DFT results

[DFT-HSE06] w-AlN, (Mg_Al + Ca_Al) complex, charge +1, spin 3/2, about Cs symmetry, nucleus: Al with 4 N at 1.86 to 1.91 Å, 3.91 Å from the atom with the most spin, mean of 2 alike (remark: a state with opposed spins is lower; the ground state is unsure; the isotropic part lacks core polarization): smallest-magnitude principal component of A(²⁷Al) = -8.67 MHz, ²⁷Al principal hyperfine constant Aii (middle in magnitude) = -9.53 MHz, largest-magnitude principal value of the ²⁷Al hyperfine tensor = -9.72 MHz
[DFT-HSE06] a-Al2O3 on (-201)-oriented β-Ga2O3, O atom (bonded to 3 Al at 1.74 to 1.99 Å; 2.0 Å from the defect's centre; 4.1 Å into the amorphous Al2O3 from the interface) at an O vacancy (charge +2; 2.6 Å into the amorphous Al2O3 from the interface) in a stack (remark: one small model of the interface; the glass has partly ordered; includes a wider rearrangement of the stack): q_IAO(O) in the ground state = -0.90 e
[DFT-r2SCAN] NbC in Fm-3m, Ca diffusion via vacancies, Nb-site substitutional–vacancy pair, vacancy also on the Nb site (remark: this method missed its lab check): activation energy of diffusion at a fixed vacancy concentration = 4.96 eV
[transition-state theory on rev-vdW-DF2//r2SCAN+rVV10] clean InN(0001)-2×2 with In adatoms, reaction Ga(C2H5)3(g) → Ga(C2H5)2* + C2H5* (dissociative adsorption; Ga(C2H5)2 goes to the In adatom and C2H5 to the In rest atom) at an adatom and the nearest rest atom (bare In and bare In), 1.30 nm² cell (remark: r2SCAN+rVV10 missed its lab check on barriers; a barrierless path may exist; a lower path may exist): log10[k(400 °C)/s⁻¹], starting from the adsorbed state = 11.4, log10[k(550 °C)/s⁻¹], starting from the adsorbed state = 11.7, log10[k(700 °C)/s⁻¹], starting from the adsorbed state = 11.9
[DFT-HSE06] a Ge dangling bond (backed by two Si and one Ge) near the interface of SiO2 on relaxed Si0.5Ge0.5(001), 0.9 Å into the Si0.5Ge0.5 from interface 1, total charge -1, reaction: Ge-H + H in a bond of the channel → bare Ge + H2 (remark: one path at one site in one model; the bonds that change differ from those named; this method missed its lab check): forward energy barrier = 0.45 eV, ETS − EFS = 0.32 eV, energy change of the reaction (products minus reactants) = 0.13 eV
[transition-state theory with Eckart tunneling on r2SCAN-D4//ωB97X-D3(BJ)] the gas-phase protolysis InClI2 + HI → InI3 + HCl (remark: the same calculation in ωB97M-V missed its lab check on rates; overstated, as the saddle lies below the reactants): base-10 logarithm of the limiting high-pressure rate constant k∞ in cm³ molecule⁻¹ s⁻¹ at 100 °C = -10.3, base-10 logarithm of the limiting high-pressure rate constant k∞ in cm³ molecule⁻¹ s⁻¹ at 200 °C = -11.0, base-10 logarithm of the limiting high-pressure rate constant k∞ in cm³ molecule⁻¹ s⁻¹ at 300 °C = -11.4, base-10 logarithm of the limiting high-pressure rate constant k∞ in cm³ molecule⁻¹ s⁻¹ at 400 °C = -11.7
[HISS] N dangling bond + F, backed by two Si, near the interface of Si3N4 on polar GaN faces, GaN(0001)/a-Si3N4, Ga face, interface 1, distance 5.4 Å into a-Si3N4 (remark: one site in one model; shallow levels aren't counted; a lower structure may be missing; the passivant doesn't stay bonded at the defect; the defect moves or rebonds away from this site; a nearby site is lower; a lower state of another sort isn't counted): stable charge state at the VBM of GaN = 0.00 e, stable charge q at the GaN conduction-band edge Fermi level position = -2 e
[harmonic transition-state theory on optB88-vdW//rev-vdW-DF2] H2O2(ads) → OOH(ads) + H(ads) on Ir(111) at a CO precoverage of 7.8 nm⁻², 1.03 nm² surface supercell (remark: the same calculation in rev-vdW-DF2 missed its lab check on clean surfaces' barriers; the layer rearranges into a higher form than its reference, and a lower one may exist; an adsorbed state may be short-lived): log10 of the reverse rate constant in s⁻¹ at 300 °C, per site at unit coverages = 9.7
[r2SCAN with a full core hole] amorphous Ga2O3, O atom (neighbours Ga at 1.88 Å (which has 4 O), Ga at 1.90 Å (4 O), Ga at 1.94 Å (4 O); 2.56 Å from the defect) at an O vacancy (charge 0; the missing O was bonded to 3 Ga; nearest metals Ga at 1.4 Å, Ga at 1.8 Å, Ga at 2.2 Å, Ga at 2.8 Å and Ga at 3.0 Å), spectrum broadened by 1 eV, photon energies calibrated using the experimental ZnO peak (remark: such values missed their lab check; a learned potential made the glass): O K-edge onset energy (σ = 0.25 Mb) = 532.83 eV, E_centroid (O K-edge XAS, 528–548 eV) = 538.80 eV, oxygen K-edge absorption peak energy (1st of 4 peaks) = 534.5 eV, O K-edge XAS peak position (peak 2 of 4) = 537.8 eV, O K-edge XANES peak position (peak 3 of 4) = 539.1 eV, oxygen K-edge absorption peak energy (4th of 4 peaks) = 542.5 eV
[r2SCAN with semicore states] amorphous InGaZnO_x (In/Ga/Zn molar ratio 1/4/1), O atom (bonded to 2 Ga and 1 Zn at 1.87 to 1.90 Å), pristine structure from quench run 5 (remark: such values missed their lab check; a learned potential made the glass): ¹⁷O quadrupole coupling constant (C_Q) = 6.80 MHz
[LAK on r2SCAN geometries] ZnSe (F-43m) with I replacing 1.56% of the Se atoms (3.4×10²⁰ cm⁻³), neutral dopants on a regular lattice, r2SCAN cell of the dopant-free crystal, SOC off (remark: the same calculation in HSE06 missed its lab check): calculated host band gap change from the same number of free electrons alone (jellium countercharge, no dopant atoms) = -0.003 eV, blue shift of the absorption edge of the undoped host at the same electron concentration in jellium = 0.874 eV, m*e,opt of the undoped host at matched carrier density with jellium compensation = 0.312 m0, unscreened ωp of the jellium-compensated pristine host at equal electron concentration = 1.23 eV
[RPBE on r2SCAN geometries] Ti2AlN in P63/mmc, La diffusion via vacancies, Al-site substitutional–vacancy pair, vacancy also on the Al site (remark: not checked against measurements): binding energy of the solute–vacancy pair (positive values mean binding) = 1.04 eV
[DFT-r2SCAN] Li/V co-doped rocksalt AlN with 12.5% Li and 12.5% V on the cation sites, relaxed lattice parameters and positions (zero stress), one Al36Li6V6N48 SQS, no configurational averaging (remark: not checked against measurements): a = 4.066 angstrom
[transition-state theory on PBE0-D3(BJ) on r2SCAN+rVV10 geometries] borosilicate glass (BSG) with 4 B atoms per 15 Si atoms (Si30B8O72 cell), one CO2 molecule (remark: not checked against measurements; the glass is a bond-switching model; uncertain by an order of magnitude or more; a real film may be far more permeable): base-10 logarithm of the dilute-gas permeability P in mol/(m s Pa) at 200 °C, median across 5 cells = -26.3, base-10 logarithm of the dilute-gas permeability P in mol/(m s Pa) at 400 °C, median across 5 cells = -23.2, base-10 logarithm of the dilute-gas permeability P in mol/(m s Pa) at 900 °C, median across 5 cells = -19.9
[PBEsol ΔSCF on r2SCAN+rVV10 geometries] 4H-SiC(0001) surface functionalized with one OH at each top-layer Si site, Al atom (bonded to O and 2 C, and to O of the surface) of intact adsorbed AlMe2(OiPr), coverage 1.02 × 10¹⁴ cm⁻² (remark: not checked against measurements; an idealized termination): Al 2p3/2 binding energy shift vs. gaseous dimethylaluminum isopropoxide (reference Al bonded to O and 2 C) = -1.56 eV
[PBEsol on rescaled r2SCAN geometries] Mo3Si in Pm-3n, chlorine trapped by the silicon vacancy, Cl coordinated by 12 Mo (remark: not checked against measurements): binding energy Eb between the vacancy and the Cl interstitial (zero-point vibrations omitted, positive if binding is favourable) = 6.24 eV, Cl–vacancy binding energy (relative to interstitial Cl, positive for attraction, with r2SCAN ZPE correction) = 6.29 eV
[r2SCAN on HSE06 geometries] diamond cubic Si in Fd-3m, Au on Si's site next to Sb on Si's site, charge +1, spin 1/2, about Cs symmetry, nucleus: Si with 4 Si at 2.35 to 2.37 Å, 6.07 Å from the atom with the most spin, mean of 2 alike (remark: the ground state is unsure; the isotropic part lacks core polarization): ²⁹Si isotropic hyperfine coupling constant = -18.3 MHz, anisotropic HF interaction constant b for ²⁹Si (defined by A∥ = a + 2b) = -4.42 MHz
[DFT-PBEsol] α-cristobalite SiO2(101) with 4.9 single silanols per nm², band of the symmetric C-H stretch of CH3 bonded to Hf (one mode per cell) at the reacting site after the step O-H* + Hf(MeCp)2Me(OMe) → O-Hf(MeCp)2Me* + MeOH, 1.6 nm² cell (remark: the product may have lower forms): average length of the stretching bonds = 1.107 angstrom
[DFT-HSE06] rutile SnO2 in P42/mnm, Mn on Sn's site, charge 0, spin 3/2, about D2h symmetry, nucleus: O with 1 Mn at 1.94 Å and 2 Sn at 2.08 to 2.09 Å, 1.94 Å from the atom with the most spin, mean of 4 alike: ¹⁷O A-tensor eigenvalue of smallest magnitude = -0.21 MHz, ¹⁷O A-tensor eigenvalue of intermediate magnitude = -4.66 MHz, principal component of A(¹⁷O) with the largest absolute value = 8.11 MHz, core contribution to the ¹⁷O Fermi contact term = -1.10 MHz
[r2SCAN ΔSCF] amorphous InGaZnO_x (In/Ga/Zn molar ratio 2/1/2), In atom (neighbours O at 2.06, 2.06, 2.19 and 2.22 Å; H at 1.85 and 2.37 Å; nearest metal In at 3.12 Å; 1.85 Å from the defect) at an O vacancy holding two H (charge 0; as two H on metals; the missing O was bonded to 1 In, 1 Ga and 1 Zn; nearest metals Ga at 1.7 Å, Zn at 2.1 Å, In at 2.2 Å, Zn at 3.4 Å and Ga at 3.5 Å) (remark: not checked against measurements; a learned potential made the glass): In 3d core-level binding energy shift relative to the In average in the defect-free film = -0.09 eV
[ωB97X-D3(BJ)] pre-reaction complex of the gas-phase protolysis AlH(CH3)2 + CH3CH2OH → AlH(CH3CH2O)(CH3) + CH4, S = 0: H-C bond distance (bond that forms during the reaction) = 2.72 angstrom, bond order (Mayer) of the H–C bond formed on going from reactants to products = 0.00
[PBEsol ΔSCF on r2SCAN+rVV10 geometries] uncovered (111) face of In2O3 in its bixbyite form, Cl atom (in Cl3Zr; bonded to Zr, and to In of the surface; one of 2 alike) of reacted ZrCl4 (split into Cl3Zr (on In and O) and Cl (on In)), coverage 0.56 × 10¹⁴ cm⁻² (remark: not checked against measurements; other products may be lower): ΔBE(Cl 2p3/2) vs. Cl bonded to Zr in ZrCl4(g) = -2.21 eV
[optB88-vdW//rev-vdW-DF2] decomposition of surface-bound CH3N(C)CH2C(CH3)O to surface-bound CH3N(C)CH2C(CH2)O and hydrogen adatom on Ni(111) (remark: the same calculation in rev-vdW-DF2 missed its lab check): energy barrier for the surface reaction from the adsorbed initial state = 0.60 eV
[RPBE] O dangling bond (backed by one Si) near the interface of SiO2 on Si(110), 5.7 Å into the amorphous SiO2 from interface 1, total charge 0, reaction: O-H + H′2 → O-H′ + HH′ (remark: one path at one site in one model; the same calculation in HSE06 missed its lab check): initial state (IS) energy with the noninteracting neutral passivated defect and H2 gas molecule as the reference = 0.28 eV, transition-state energy ETS referenced to the isolated neutral passivated dangling bond and H2(g) = 2.94 eV, ΔE of the final state (reference: passivated site alone at q = 0 and free H2) = 0.28 eV